Calculated properties

TiN(111), with a full layer of O in the places of the next N, and H on one O in three, carrying the product of O-H* + Ru(EtCp)2 → O-Ru(EtCp)* + EtCpH, H2 adsorbed, 0.93 nm² surface unit cell
functional: r²SCAN+rVV10
remark: the precursor's own reaction is doubtful; the reference surface relaxed to a lower form
shortest H–O distance between the molecule and the surface (H in the molecule, O in the surface): 2.45 Å
Bader charge of the adsorbate: 0.00 e

α-cristobalite SiO2(101) with 4.9 Si-H per nm², methoxo(methyl)bis(methylcyclopentadienyl)hafnium adsorbed, 1.63 nm² cell
functional: r²SCAN+rVV10
shortest H–O distance between the molecule and the surface (H in the molecule, O in the surface): 2.36 Å
Bader charge of the adsorbate: -0.01 e

amorphous WO3 with 4.1 OH per nm² (a model of tungsten's native oxide), carrying the product of O-H* + MoOF4 → O-MoOF3* + HF, H2 adsorbed, 1.46 nm² cell
functional: r²SCAN+rVV10
remark: one patch of a glass that a learned potential made; the precursor's own reaction is doubtful
shortest H–O distance between the molecule and the surface (H in the molecule, O in the surface): 2.71 Å
Bader charge of the adsorbate: 0.01 e

amorphous Ta2O5 (4.7 OH nm⁻²) after the ligand exchange O-H* + RuCpEt(CO)2 → O-Ru(C5H5)(CO)2* + C2H6, H2 adsorbed, 1.27 nm² surface unit cell
functional: r²SCAN+rVV10
remark: one patch of a glass that a learned potential made; the slab has a lower form
shortest H–O distance between the molecule and the surface (H in the molecule, O in the surface): 2.66 Å
Bader charge of the adsorbate: 0.00 e

clean C54-TiSi2(001) surface, H2 adsorbed on a full inhibitor layer of butylphosphonic acid (bound by BuPO3H2 → PC4H10O3* + H*; 3.8 per nm²), 1.57 nm² surface unit cell
functional: r²SCAN+rVV10
remark: the slab has a lower form
shortest H–O distance between the molecule and the surface (H in the molecule, O in the surface): 2.49 Å
Bader charge of the adsorbate: -0.01 e

(0001) face of AlN with NH2 on three quarters of the surface aluminum atoms and NH3 on the remainder, after MoO2Br2 converts one N-H* site to N-MoO2Br* with loss of HBr, H2 adsorbed, 1.00 nm² surface unit cell
functional: r²SCAN+rVV10
remark: the polar slab has an unscreened field; the precursor's own reaction is doubtful
shortest H–O distance between the molecule and the surface (H in the molecule, O in the surface): 2.61 Å
Bader charge of the adsorbate: 0.00 e

OH-passivated 4H-SiC(0001) (one Si–OH bond per topmost Si), (cyclopentadienyl)tris(dimethylamido)hafnium adsorbed, 0.98 nm² surface unit cell
functional: r²SCAN+rVV10
remark: on the hexagonally stacked one of this polytype's two terraces
shortest H–O distance between the molecule and the surface (H in the molecule, O in the surface): 2.37 Å
Bader charge of the adsorbate: 0.03 e

monoclinic HfO2(001) after amination to coverages of 3.8 nm⁻² bridging NH2 and 3.8 nm⁻² bridging OH, bis(ethylcyclopentadienyl)ruthenium adsorbed, 1.06 nm² surface unit cell
functional: r²SCAN+rVV10
remark: crowded by its periodic images; the slab has a lower form
shortest H–O distance between the molecule and the surface (H in the molecule, O in the surface): 2.24 Å
Bader charge of the adsorbate: 0.00 e

amorphous MoO3 with 4.1 OH per nm² (a model of molybdenum's native oxide), (2,4-dimethylpentadienyl)(ethylcyclopentadienyl)ruthenium adsorbed, 1.46 nm² cell
functional: r²SCAN+rVV10
remark: an electron probably moves on adsorption; its electronic state is in doubt; one patch of a glass that a learned potential made; the adsorbed molecule is an ion
shortest H–O distance between the molecule and the surface (H in the molecule, O in the surface): 2.23 Å
Bader charge of the adsorbate: 0.96 e

amorphous Si3N4 surface with 4.3 NH2 nm⁻² and 4.3 NH nm⁻², H2O adsorbed on a full inhibitor layer of octylphosphonic acid (bound by OctPO3H2 + NH2* → PC8H18O3* + NH3; 4.3 per nm²), 1.16 nm² surface unit cell
functional: r²SCAN+rVV10
remark: one patch of a glass that a learned potential made; the slab has a lower form
shortest H–O distance between the molecule and the surface (H in the molecule, O in the surface): 1.61 Å
shortest O–H distance between the molecule and the surface (O in the molecule, H in the surface): 1.79 Å
Bader charge of the adsorbate: -0.01 e

bare Pt(111) surface, H2O adsorbed on a full inhibitor layer of trimethoxy(propyl)silane (bound by Si(nPr)(OMe)3 → SiC6H15O3* + ½ H2; 1.8 per nm²), 1.67 nm² surface unit cell
functional: r²SCAN+rVV10
shortest H–O distance between the molecule and the surface (H in the molecule, O in the surface): 1.98 Å
Bader charge of the adsorbate: -0.02 e

H-capped silicon (100)-(2×1) surface, one H on each atom of the dimers, H2O adsorbed on a full inhibitor layer of butylphosphonic acid (bound by BuPO3H2 + H* → PC4H10O3* + H2; 5.1 per nm²), 1.18 nm² surface unit cell
functional: r²SCAN+rVV10
shortest H–O distance between the molecule and the surface (H in the molecule, O in the surface): 1.83 Å